| Formula | Case | Method | Remark | Outward translational energy of desorbed OH₂(ClH) (estimated, 1.867 eV recoil) [eV] | Outward translational energy of desorbed OH₂(ClH) (estimated, 1.97 eV recoil) [eV] |
|---|---|---|---|---|---|
| α-cristobalite SiO₂(101) (4.9 single Si–OH per nm²) modified with HCl at 2.5 nm⁻² | recoil ejection of H3O from the surface, centre-of-mass kick of H₃O away from the surface along its normal, not covalently bonded, O lying 0.99 Å below the highest atom, 1.63 nm² cell, 0 K | r²SCAN molecular dynamics | not checked against measurements; it's so stretched that it may come apart | 0.13 | 0.19 |